an O vacancy in the interfacial region of orthorhombic HfO2(100) on amorphous SiO2 (site in the amorphous SiO2 film, 2.1 Å off interface 2, CN = 2 (Si)) was studied in HISS (remark: one site in one model; a metastable level in HSE06; the same calculation in HSE06 missed its lab check), where its E(+1/0) − Ev, orthorhombic HfO2 equals 1.13 eV.